DFT results

## amorphous InGaZnO4 of low density (5.53 g/cm³), O atom (bonded to 1 In and 2 Ga; 3.13 Å from the defect) at an O vacancy (charge +2; the missing O was bonded to 1 Ga and 2 Zn; nearest metals Zn at 2.3 Å, Ga at 2.3 Å, Ga at 3.0 Å, Zn at 3.2 Å and Ga at 3.8 Å)
DFT-r2SCAN results
remark: not checked against measurements; a learned potential made the glass; includes a lasting rearrangement of the glass; without the cell's charged background, about 0.2 eV higher per unit of positive charge; with the core hole its sign may differ
initial-state O 1s binding energy relative to the average for oxygen in the defect-free film: -0.04 eV
O 1s BE shift (initial state only, same atom, defective minus pristine): 0.10 eV

## (001) face of silicon (2×1 structure, rest of the surface covered with H), band of the antisymmetric C-H stretch of CH3 bonded to Si (2 modes per cell) at the reacting site after the step SiH3CH3(g) → SiH2CH3* + H* (at the two atoms of one dimer (bare Ge and bare Ge)), 2.4 nm² supercell
rev-vdW-DF2 results
remark: the product may have lower forms
bond length averaged over the stretching bonds: 1.102 angstrom

## α-cristobalite SiO2(101) with 4.9 single silanols per nm², O atom (in C4H13HfN2O; bonded to H and Hf; accepting an H bond from O) of the adsorbed product of the step O-Hf(C5H5)(NMe2)2* + H2O → O-Hf(NMe2)2(OH)* + CpH (earlier: HfCp(NMe2)3 binds at O-H and loses NMe2 as HNMe2), coverage 0.61 per nm²
PBEsol ΔSCF on r2SCAN+rVV10 geometries results
remark: its lab check passed, but had no case like this; the product may have lower forms
O 1s XPS peak position on a binding-energy scale zeroed at the adsorbate-free surface's vacuum level and calibrated with one measured line: 537.53 eV
ΔBE(O 1s) vs. the substrate peak: -0.41 eV

## Hf(NMe2)4 adsorbed on hydroxylated hexagonal La2O3(0001), with 10.0 OH per nm², adsorbed as the whole molecule, 0.83 per square nanometre
rev-vdW-DF2//r2SCAN+rVV10 results
remark: not checked against measurements; one of several forms of this termination; the surface is metastable, as it has a lower form
adsorption energy (negative if bound): -1.70 eV

## Co(0001) (clean), band of the twist of CH2 bonded to C and S (mixed with the rock of CH3 bonded to C; the lower in wavenumber of 2 such; one mode per cell) at the reacting site after the step EtSH → SEt* + H* (EtSH dissociates at a bond to H), 0.8 nm² supercell
r2SCAN+rVV10 results
remark: such values missed their lab check in r2SCAN+rVV10; the product may have lower forms
harmonic vibrational wavenumber ν̃: 1003 cm^-1
ω_harm (D in place of H): 743 cm^-1

## dissociative ionization of gaseous Cu(OAc)2 by electron impact to give Cu(OAc), rearranged OAc⁺ and 2 outgoing electrons
PBE0-D3(BJ)//ωB97X-D3(BJ) results
remark: not checked against measurements
minimum energy thermochemically required for the reaction at 0 K: 11.48 eV

## monoclinic zirconium oxide in P21/c, H_i, charge 0, spin 1/2, about C1 symmetry, nucleus: Zr with 7 O at 2.05 to 2.29 Å, 3.32 Å from the atom with the most spin
DD-PBE0 on HSE06 geometries results
remark: hardly checked against measurements for such a metal; this charge is never the stable one; much of the isotropic part may be the PAW potential's error; the isotropic part is numerically unsure by about 3 MHz; the orbital term is left out, and may be large; the isotropic part lacks core polarization
isotropic ⁹¹Zr HFCC: 10.8 MHz

## the reaction Al(CH3)3* + MoO2I2* → Al(CH3)3I* + MoO2I* on Mo(321)
rev-vdW-DF2 results
remark: this method puts whole depositions too far uphill
reaction energy at infinite separation of the adsorbed species: 1.32 eV

## reaction W(CO)(NO)(g) + e⁻ → W(CO)(g) + NO⁺(g) + 2e⁻
ωB97M-V//ωB97X-D3(BJ) results
remark: not checked against measurements; a ground state's spin is unsure
minimum energy thermochemically required for the reaction at 0 K: 12.48 eV

## cubic yttrium(III) oxide, Al_Y, most favourable atomic arrangement for each defect charge
DD-r2SCAN results
remark: the supercell may bias an open shell's anisotropy; not checked against measurements
lowest of the three principal elastic dipole components, charge +1, Fermi level pinned to the VBM (positive = lattice dilation): -13.2 eV
intermediate principal value of the elastic dipole tensor (positive = expansive) for charge state +1, Fermi level at the VBM: -12.1 eV
P_max(q = +1, EF = E_VBM), largest eigenvalue of the elastic dipole tensor (positive = expansion): -8.8 eV

## monoclinic hafnium dioxide in P21/c, Mo_i, charge +3, spin 1/2, about C1 symmetry, nucleus: Hf with 7 O at 2.06 to 2.21 Å, 2.89 Å from the atom with the most spin
DD-PBE0 on HSE06 geometries results
remark: hardly checked against measurements for such a metal; the isotropic part lacks core polarization
¹⁷⁷Hf isotropic hyperfine parameter a_iso: -7.63 MHz
dipolar ¹⁷⁷Hf hyperfine coupling constant T (A∥ = a_iso + 2T): 2.12 MHz

## the reaction Rh(cod)(Cp)* + O* → Rh(Cp)* + cyclo[CH(O)CH2CH2CHCHCH2CH2CH]* on Rh(111), cod: 1,5-cyclooctadiene
harmonic transition-state theory on rev-vdW-DF2 results
remark: this method missed its lab check on barriers; the path may rise further; only an estimate, as no saddle converged
log10 of the forward rate constant in s⁻¹ at 200 °C, per site at unit coverages: 0.8
log10 of the forward rate constant in s⁻¹ at 300 °C, per site at unit coverages: 2.8
log10 of the forward rate constant in s⁻¹ at 400 °C, per site at unit coverages: 4.2
log10 of the reverse rate coefficient in s⁻¹ per surface site at 300 °C, for unit coverages of the reacting species: -2.2

## single interstitial Zn atom in a-Al2O3, q = +2, mean over supercells
DFT-r2SCAN results
remark: not checked against measurements; a learned potential made the glass; a lower path may be missing
effective migration barrier over 10 Å, measured from the lowest site: 2.65 eV

## HCO(a) → CO(a) + H(a) on the Si-terminated (111) face of NiSi2
harmonic transition-state theory on r2SCAN+rVV10//rev-vdW-DF2 results
remark: the same calculation in rev-vdW-DF2 missed its lab check on barriers
log10 of the forward rate constant in s⁻¹ at 200 °C: 5.7
log10 of the forward rate constant in s⁻¹ at 300 °C: 7.3
log10 of the forward rate constant in s⁻¹ at 400 °C: 8.4
log10 of the reverse rate coefficient in s⁻¹ per surface site at 300 °C, for unit coverages of the reacting species: 8.6

## step in which adsorbed CH3C(CH)CHC(C)CH2 and adsorbed O react to give adsorbed CH3C(C)CHC(C)CH2 and adsorbed OH on Ru(10-15)
r2SCAN+rVV10//rev-vdW-DF2 results
remark: the same calculation in rev-vdW-DF2 missed its lab check; a much lower path may exist
ΔE‡ from the separately adsorbed reactants: 2.01 eV

## Si (Fd-3m) with As on 1.85% of the Si sites (9.2×10²⁰ cm⁻³), periodic array of neutral dopants, at the undoped r2SCAN lattice, no spin-orbit coupling
LAK on r2SCAN geometries results
remark: not checked against measurements
free electrons per dopant: 1

## O adsorbed on clean diamond C(100)-2×1 with unbuckled dimers, 7.9 atoms/nm², surface unit cell of 1.01 nm²
r2SCAN+rVV10 results
remark: a rebuilt layer, which a real surface needn't reach; from a provisional projection; r2SCAN+rVV10's magnetism here may be an artefact
pre-modification mean ICOHP of the C-C back bonds that survive, at surface C that becomes bonded to 2 added O: -11.50 eV
final-state average ICOHP of the unbroken back bonds to C of surface C atoms having 2 added O neighbours: -11.18 eV

## otherwise H-covered Ge(110), band of the Ge-S stretch of SH bonded to Ge (one mode per cell) at the reacting site after the step H2S(g) → SH* + H* (at two bonded surface atoms (bare Ge and bare Ge)), 1.4 nm² cell
r2SCAN+rVV10 results
remark: not checked against measurements; this method's intensities are noisy on Si and Ge, and weak ones by twofold or more; the product may have lower forms
IR intensity per cell with the field normal to the surface: 6.3 km/mol

## solution-phase equilibrium C6H4O2²⁻ + [Zn(H2O)6]²⁺ ⇌ [Zn(C6H4O2)(H2O)4]⁰ + 2 H2O (solvent: water), ligand, in any protonation state: catecholate
ωB97M-V/SMD//B3LYP-D4 with 12 explicit outer waters plus a DLPNO-CCSD(T) correction found without them results
remark: the same calculation in ωB97M-V/SMD missed its lab check; the method's mean absolute error on like measurements is 2.3 log units
log₁₀ K_bind (25 °C): 13.7

## iridium (Ir) in Fm-3m, C_i-H_i defect pair, supercell size: 108 sites
RPBE on rescaled r2SCAN geometries results
remark: not checked against measurements
binding energy (most stable structure identified, positive for attraction and negative for repulsion): -0.018 eV

## gas-phase conversion of Al(C2H5)3 to Al(NH2NH)(C2H5)2 via protonolysis by N2H4 with release of C2H6
PW6B95-D3(BJ)//ωB97X-D3(BJ) results
remark: the same calculation in ωB97M-V missed its lab check on activation energies
enthalpy of activation at 298 K (singlet pathway, from separated reactants): 10.2 kJ/mol

## gas-phase reaction Ga(C5Me5) → Ga + C5Me5
a collision-limit estimate on r2SCAN-D4//PBE0-D3(BJ) results
remark: not checked against measurements
upper limit of log10 k∞ (k∞ in s⁻¹) at 200 °C: -16.7
upper limit of log10 k∞ (k∞ in s⁻¹) at 300 °C: -10.6
upper limit of log10 k∞ (k∞ in s⁻¹) at 400 °C: -6.4

## reaction Co(EtCp)* → Co(cyclo[C(CHCH3)CHCHCHCH])* + H* on Al/Co-terminated CoAl(110)
harmonic transition-state theory on rev-vdW-DF2 results
remark: this method missed its lab check on barriers; the program warned about an electronic state
log10 of the forward rate constant in s⁻¹ at 200 °C: 7.2
log10 of the forward rate constant in s⁻¹ at 300 °C: 8.2
log10 of the forward rate constant in s⁻¹ at 400 °C: 8.9
log10 of the reverse rate coefficient in s⁻¹ per surface site at 300 °C, for unit coverages of the reacting species: 5.5

## bare Cu(100) slab, reaction aniline → C6H6N* + H* (by C-H scission), 1.01 nm² surface unit cell
rev-vdW-DF2//r2SCAN+rVV10 results
remark: r2SCAN+rVV10 missed its lab check on barriers
reaction barrier from the adsorbed state: 1.31 eV
transition-state energy relative to the separated reactants: 0.38 eV